[DFT-PBEsol] rhombohedral TiPbY2O6 [R32, No. 155]: mean electron mass = 2.47 m_e
[SevenNet-l3i5+D3(BJ) (machine-learned potential)] rhombohedral SnZnO3 [R3m, No. 160]: volume = 12 Å³/atom